Calculated properties

Compound & System & Theory & Remark & Thermochemical onset at 0 K [eV] \\
\hline
gas-phase ion-pair formation e⁻ + AsH2(SMe) → AsH2⁻ + SMe⁺ (rearranged) + e⁻ & - & ωB97M-V//ωB97X-D3(BJ) & not checked against measurements & 9.09 \\
the gas-phase ion-pair formation e⁻ + SnH2(NMe2) → SnH2⁻ + NMe2⁺ (rearranged) + e⁻ & - & CCSD(T)//ωB97X-D3(BJ) & not checked against measurements & 6.18 \\
gas-phase dissociative ionization e⁻ + Ga(OH)(Me-amd)2 → Ga(OH)(Me-amd) + Me-amd⁺ (rearranged) + 2 e⁻ & Me-amd: N,N'-dimethylacetamidinato & r2SCAN-D4//ωB97X-D3(BJ) & not checked against measurements & 11.71 \\
the gas-phase dissociative electron attachment e⁻ + PtCp2 → PtCp⁻ + Cp & - & r2SCAN-D4//ωB97X-D3(BJ) & not checked against measurements & 1.85 \\
gas-phase dissociative ionization e⁻ + La(NH2)(OiPr)2 → La(OiPr)2⁺ + NH2 + 2 e⁻ & - & PBE0-D3(BJ)//ωB97X-D3(BJ) & not checked against measurements & 8.41 \\
gas-phase dissociative electron attachment e⁻ + WO2Et2 → WO2Et⁻ (rearranged) + C2H5 & - & CCSD(T)//ωB97X-D3(BJ) & not checked against measurements & 0.14 \\
the gas-phase dissociative ionization e⁻ + Cr(CO)4(N2) → Cr(CO)3(N2)⁺ + CO + 2 e⁻ & - & ωB97M-V//ωB97X-D3(BJ) & far from the other functionals & 7.39 \\
gas-phase dissociative electron attachment e⁻ + SnCl2(PMe3) → SnCl(PMe3) + Cl⁻ & - & CCSD(T)//ωB97X-D3(BJ) & not checked against measurements & 0.47 \\
gas-phase dissociative electron attachment e⁻ + LaCl2(NEt2) → LaCl2 + NEt2⁻ & - & B2GP-PLYP-D3(BJ)//ωB97X-D3(BJ) & not checked against measurements & 3.10 \\
gas-phase dissociative electron attachment e⁻ + BCl2(iPr-amd) → BCl2⁻ + iPr-amd & iPr-amd: N,N'-diisopropylacetamidinato & r2SCAN-D4//ωB97X-D3(BJ) & not checked against measurements & 3.90 \\
dissociative electron capture by SnCl3(NSi2H6) in the gas phase giving SnCl3 + NSi2H6⁻ & - & CCSD(T)//ωB97X-D3(BJ) & not checked against measurements & 0.46 \\
gas-phase dissociative ionization e⁻ + NbCl4(OiPr) → NbCl3(OiPr)⁺ + Cl + 2 e⁻ & - & r2SCAN-D4//ωB97X-D3(BJ) & not checked against measurements & 10.07 \\
gas-phase dissociative ionization e⁻ + GeMe3(SMe) → GeMe3 + SMe⁺ (rearranged) + 2 e⁻ & - & ωB97M-V//ωB97X-D3(BJ) & not checked against measurements & 11.23 \\
gas-phase ion-pair formation e⁻ + BCl2(OPh) → BCl(OPh)⁺ + Cl⁻ + e⁻ & - & CCSD(T)//ωB97X-D3(BJ) & not checked against measurements & 8.17 \\
gas-phase dissociative ionization e⁻ + Cr(CO)4(NCMe) → Cr(CO)3(NCMe)⁺ (rearranged) + CO + 2 e⁻ & NCMe: acetonitrile & B2GP-PLYP-D3(BJ)//ωB97X-D3(BJ) & not checked against measurements; a ground state's spin is unsure & 8.70 \\
gas-phase ion-pair formation e⁻ + AsMe2(NHtBu) → AsMe(NHtBu)⁺ + CH3⁻ + e⁻ & - & CCSD(T)//ωB97X-D3(BJ) & not checked against measurements & 8.85 \\
gas-phase dissociative ionization e⁻ + Sn(iPr)(NMe2) → Sn(iPr) + NMe2⁺ (rearranged) + 2 e⁻ & - & CCSD(T)//ωB97X-D3(BJ) & not checked against measurements & 8.57 \\
gas-phase dissociative ionization e⁻ + NbCl4(NEtMe) → NbCl4 + NEtMe⁺ (rearranged) + 2 e⁻ & - & ωB97M-V//ωB97X-D3(BJ) & not checked against measurements & 7.56 \\
electron-impact fragmentation of ReOF5 gas into the cation ReOF4⁺ and the atomic anion F⁻ & - & CCSD(T)//ωB97X-D3(BJ) & not checked against measurements; some of this molecule's thresholds have a large triples correction & 9.95 \\
gas-phase dissociative electron attachment e⁻ + Ge(NH2)(dmamp) → Ge(NH2) + dmamp⁻ & dmamp: 1-dimethylamino-2-methyl-2-propoxo & r2SCAN-D4//ωB97X-D3(BJ) & not checked against measurements & 2.10 \\
gas-phase dissociative ionization e⁻ + Mg(SiMe3)2 → Mg(SiMe3) + SiMe3⁺ + 2 e⁻ & - & B2GP-PLYP-D3(BJ)//ωB97X-D3(BJ) & not checked against measurements & 8.41 \\
reaction Mn(SiH3)(CO)4(g) + e⁻ → Mn(CO)4(g) + SiH3⁺(g) + 2e⁻ & - & PBE0-D3(BJ)//ωB97X-D3(BJ) & not checked against measurements; a ground state's spin is unsure & 10.63 \\
gas-phase ion-pair formation e⁻ + GeH3(hmds) → GeH3⁻ + hmds⁺ (rearranged) + e⁻ & hmds: bis(trimethylsilyl)amido & B2GP-PLYP-D3(BJ)//ωB97X-D3(BJ) & not checked against measurements & 7.94 \\
the gas-phase dissociative ionization e⁻ + GaCl2(hfac) → GaCl2 + hfac⁺ (rearranged) + 2 e⁻ & hfac: hexafluoroacetylacetonato & r2SCAN-D4//ωB97X-D3(BJ) & not checked against measurements & 14.39 \\
gas-phase ion-pair formation e⁻ + BMe2(NHtBu) → BMe(NHtBu)⁺ + CH3⁻ + e⁻ & - & CCSD(T)//ωB97X-D3(BJ) & not checked against measurements & 9.83 \\
dissociative electron capture by ScCl2(NiPr2) in the gas phase giving ScCl2 + NiPr2⁻ & - & PBE0-D3(BJ)//ωB97X-D3(BJ) & not checked against measurements & 3.37 \\
the gas-phase dissociative electron attachment e⁻ + Hf(OMe)3(OSiMe3) → Hf(OMe)2(OSiMe3)⁻ + OCH3 & - & r2SCAN-D4//ωB97X-D3(BJ) & not checked against measurements & 4.58 \\
gas-phase ion-pair formation e⁻ + Hf(NMe2)(OH)2 → Hf(OH)2⁻ + NMe2⁺ (rearranged) + e⁻ & - & PBE0-D3(BJ)//ωB97X-D3(BJ) & not checked against measurements & 9.48 \\
gas-phase dissociative ionization e⁻ + InBr3(NHMe2) → InBr2(NHMe2) + Br⁺ + 2 e⁻ & - & CCSD(T)//ωB97X-D3(BJ) & not checked against measurements & 15.21 \\
gas-phase dissociative electron attachment e⁻ + P(NMe2)3 → P(NMe2)2⁻ + NMe2 & - & CCSD(T)//ωB97X-D3(BJ) & not checked against measurements & 2.37 \\
gas-phase ion-pair formation e⁻ + LaH(iPr)2 → La(iPr)2⁺ + H⁻ + e⁻ & - & B2GP-PLYP-D3(BJ)//ωB97X-D3(BJ) & not checked against measurements & 6.72 \\
gas-phase dissociative ionization e⁻ + SiCl2(SMe) → SiCl2 + SMe⁺ (rearranged) + 2 e⁻ & - & CCSD(T)//ωB97X-D3(BJ) & not checked against measurements & 9.76 \\